Calculations on Zr6Mn2FeRh3 [No. 65] with hybrid DFT (HSE06) yield a calculated band gap of 0.0 eV.